formula & symmetry & functional & average DOS within approximately ±0.2 eV of the Fermi level [states/eV per atom] \\
\hline
Re-Fe compound ReFe3 & P63/mmc, hexagonal & PBEsol & 1.003 \\